First-principles data

Task: estimate the HSE06 result for a near-interface O vacancy in a-SiO2/β-Ga2O3(010) (5.3 Å into β-Ga2O3 from interface 1, site bonded to 3 Ga) (remark: one site in one model).
Answer: total spin magnetic moment (q = +2) 0.00 μ_B and smallest Ga-Ga interatomic distance across the vacant site (charge state +2) 3.44 Å

Task: estimate the HSE06 result for the O interstitial near the SiO2/4H-SiC(1-100) interface (on the amorphous SiO2 side of interface 2 at 4.7 Å, 1 O + 1 Si neighbours in the 0 state and 2 Si in the -2 state) (remark: one site in one model).
Answer: total spin magnetic moment (q = 0) 0.00 μ_B, shortest interatomic distance from the O atom to a bonded neighbor, O, charge state 0 1.435 Å and IAO atomic charge of O for the defect in charge state 0 -0.49 e

Task: estimate the HSE06 result for an O vacancy close to the o-HfO2(100)/a-SiO2 heterointerface (4.4 Å deep in the a-SiO2 layer measured from interface 1, bonded to 2 Si) (remark: one site in one model).
Answer: total spin magnetic moment (q = +2) 0.00 μ_B and smallest Si-Si interatomic distance across the vacant site (charge state +2) 5.99 Å

Task: estimate the HSE06 result for interstitial oxygen near the Si(001)/SiO2 interface (model 3) (6.7 Å into the Si from interface 2, bonded to 2 Si at charge 0) (remark: one site in one model).
Answer: total spin magnetic moment (q = 0) 0.00 μ_B, shortest bond length of the O atom, to Si, charge state 0 1.607 Å and IAO atomic charge of O for the defect in charge state 0 -0.92 e

Q: What does HSE06 give for an O vacancy with added N near the interface of amorphous SiO2 on amorphous InGaZnO4 (model 2) (1.2 Å into the amorphous InGaZnO4 from interface 1) (remark: one site in one model; the defect moves or rebonds away from this site; its depth differs with its charge)?
A: The total spin magnetic moment (q = +4) is 1 μ_B, the shortest bond length of the N atom, to O, charge state +4 is 1.321 Å, the IAO atomic charge of N for the defect in charge state +4 is -0.02 e and the max. Hirshfeld spin per atom (N, q = +4) is 0.53 μ_B.

Task: estimate the HSE06 result for gallium on the hafnium site near the interface of a-HfO2 on a-In3GaZn2O8 (1.2 Å deep in the a-HfO2 layer measured from interface 2, bonded to 6 O) (remark: one site in one model).
Answer: total spin magnetic moment (q = 0) 1 μ_B, shortest bond length of the Ga atom, to O, charge state 0 1.894 Å, IAO atomic charge of Ga for the defect in charge state 0 1.00 e and max. Hirshfeld spin per atom (O, q = 0) 0.66 μ_B

Q: What does HSE06 give for nitrogen on the oxygen site near the interface of a-HfO2 on a-InGa3Zn2O8 (a-InGa3Zn2O8 side, 2.3 Å from interface 1, local coordination 2 Ga + 1 In) (remark: one site in one model; its depth differs with its charge)?
A: The total spin magnetic moment (q = +5) is 0.00 μ_B, the shortest bond length of the N atom, to O, charge state +5 is 1.213 Å and the IAO atomic charge of N for the defect in charge state +5 is 0.38 e.